Ca2O4Pt (#65) | r2SCAN | shear modulus: 54.4 GPa | Young's modulus: 139 GPa | Poisson ratio: 0.28 | density: 5.58 g/cm³ | hydrostatic bulk modulus: 105 GPa | universal anisotropy index: 0.96
Ge4ScTi (#38) | r2SCAN | shear modulus: 70.6 GPa | Young's modulus: 171 GPa | Poisson ratio: 0.21 | density: 6.17 g/cm³ | hydrostatic bulk modulus: 96.3 GPa | universal anisotropy index: 0.38